Simulation summary

Q: What does r²SCAN give for Mg2Pd2Zn3 in C2/m, No. 12?
A: The B0 is 101 GPa.

Task: estimate the r²SCAN result for InSn3 in I4/mmm, No. 139.
Answer: B0 48 GPa

Q: What does r²SCAN give for Na2Sn2Ge2O7 in P-3, No. 147?
A: The B0 is 52 GPa.

Q: What does r²SCAN give for SrZn3Ga in I4mm, No. 107?
A: The B0 is 58 GPa.

Q: What does r²SCAN give for LaRu2GeN in Cmcm, No. 63?
A: The B0 is 172 GPa.

Measurements on TiO2 (phase not stated) find a bulk modulus of 215 GPa.
Q: What does r²SCAN give for titanium(IV) oxide(B)?
A: The B0 is 199 GPa.

Task: estimate the r²SCAN result for ScMnNiGe2 in I-4m2, No. 119.
Answer: B0 115 GPa

Q: What does r²SCAN give for perovskite SrTaO2N in I4/mcm?
A: The B0 is 196 GPa.